Cs2HgBr in Cmcm, (001) slab, 10.3 Å thick film by DFT (PBEsol) -> work function 1.93 eV
Ti5C2N3 in Immm by DFT-LDA -> density of states within about 0.4 eV of the Fermi level 0.344 states/eV per atom